Calculated properties

Crystal  Symmetry  System  Functional  Remark  Result  experimental value
α-B  R-3m  -0.8% uniaxial strain along [11-20]  TASK  -  hole mass (harmonic mean over directions) 0.236 m_e  unstrained B (β-rhombohedral, R-3m): hole mass 1.8 m_e
AgAl6NiPt2  P3m1  -  optB88-vdW  -  density of states within about 0.2 eV of the Fermi level 0.197 states/eV per atom  -
Mg2SnY3  P-3m1  on the lattice of Mg2Y3Al  SevenNet-l3i5 (machine-learned potential)  -  bulk modulus 55 GPa  -
Cr10W  C2/m  -  r²SCAN-L  -  density of states within about 0.4 eV of the Fermi level 0.760 states/eV per atom  -
Hg5SeTe4  I-4m2  -  SevenNet-l3i5 (machine-learned potential)  without LO-TO splitting  highest zone-center phonon frequency 134 cm⁻¹  -
Co3Nb  I4/mmm  at 4.5 GPa  DFT-PBEsol  -  net magnetic moment 0.44 μB per atom  Co3Nb (C15, Fd-3m) at ambient pressure: saturation moment per atom 0.128 μB
Ti2TaCu6  P6/mmm  -  PET-MAD-S 1.6 (machine-learned potential)  -  formation energy -0.05 eV per atom  -
Lu3ScGe4  Cm  +2% biaxial strain in the (010) plane, other dimensions held  HSE12  doubtful: the average over energy may be far from the value at the Fermi level itself, and can even change the other way  density of states within about 0.2 eV of the Fermi level 0.344 states/eV per atom  -